{"compound": "matlockite-type calcium hydride bromide", "method": "HSE06", "computed energy gap [eV]": 5.19}
{"compound": "K1 La1 Mo2 O8", "space_group": "P-3m1", "method": "HSE06", "computed energy gap [eV]": 5.64}
{"compound": "Cs3PtP2", "space_group": "C2/c", "method": "r²SCAN+rVV10", "computed energy gap [eV]": 0.00}
{"compound": "Cl6 K3 Sc1", "space_group": "R-3", "method": "r²SCAN+rVV10", "computed energy gap [eV]": 4.66}
{"compound": "Br1 Cl2 Fe1", "space_group": "Imma", "method": "HSE06", "computed energy gap [eV]": 1.76}
{"compound": "Al3O3N", "space_group": "R-3m", "method": "GW (G0W0@r²SCAN)", "computed energy gap [eV]": 7.13}
{"compound": "TaRuIrPt", "space_group": "Pmmm", "method": "r2SCAN", "computed energy gap [eV]": 0.00}
{"compound": "C9H11ClFNPd", "space_group": "P-1", "method": "HSE06", "computed energy gap [eV]": 4.19}
{"compound": "Br8 Hg2 Rb1 Ru1", "space_group": "P-1", "method": "HSE06", "computed energy gap [eV]": 1.89}
{"compound": "C15H13NO", "space_group": "Cc", "method": "HSE06", "computed energy gap [eV]": 3.63}
{"compound": "TiMo2Te6", "space_group": "C2/m", "method": "HSE06", "computed energy gap [eV]": 0.00}
{"compound": "Tl3Pb2NpTe6", "space_group": "C2/m", "method": "HSE06", "computed energy gap [eV]": 0.00}
{"compound": "Cr1 La3 O12 Ti3", "space_group": "P1", "method": "HSE06", "computed energy gap [eV]": 3.21}
{"compound": "Ca6 O8 Sn1", "space_group": "Fm-3m", "method": "GW (G0W0@r²SCAN)", "computed energy gap [eV]": 5.69}
{"compound": "niobium(V) oxide (Nb2O5)", "space_group": "P2_1/m", "method": "GW (G0W0@r²SCAN)", "computed energy gap [eV]": 4.43, "observed": "Nb2O5 (phase not stated): band gap = 3.41 eV"}
{"compound": "Al3 In8 Sr3", "space_group": "Immm", "method": "r2SCAN", "computed energy gap [eV]": 0.00}